Simulation summary

| formula | symmetry | case | theory | remark | result |
|---|---|---|---|---|---|
| potassium chloride | - | thin (110)-oriented layer, ≈11 Å thick, K → Na substitution at the outermost K sites | PBE0@PBE | - | CBM depth below vacuum 1.80 eV |
| Os2P2NCl | Pc | - | PET-OMAD-S (machine-learned potential) | without LO-TO splitting | highest Γ-point phonon frequency 555 cm-1 |
| B20 RuGe | P2$_{1}$3 | V$_{\mathrm{Ru}}^{×}$ center, 32-atom host supercell | DFT-PBE | - | average outward breathing displacement of the defect's nearest neighbours -0.062 Å; maximum host-atom displacement 0.168 Å |
| ordered SnS$_{1.25}$Te$_{0.75}$ | R3m | - | PET-OMat-S (machine-learned potential) | - | average volume per atom 28.3 Å^3/atom |
| ordered Zn$_{0.75}$Cd$_{0.25}$Se | P$\bar{4}$3m | - | DFT-PBEsol | - | E$_{form}$ -0.56 eV per atom |
| Fe$_{2}$CoPd(110) surface | P4/mmm | 3.9 Å slab | DFT-PBE | - | net magnetic moment μ 2.00 μ_B/atom |
| ThGeTe | I4/mmm | - | optB86b-vdW | doubtful | density of states within about 0.4 eV of the Fermi energy 0.254 states/eV per atom |
| ordered Co$_{2}$Si$_{0.5}$Ge$_{0.5}$(010) surface | P2$_{1}$/m | 7.4 Å slab | DFT-PBEsol | - | density of states within about 0.2 eV of the Fermi energy 1.050 states/eV per atom; spin polarisation in the vicinity of the Fermi level -49.64 %; largest on-site spin moment 1.280 μ_B |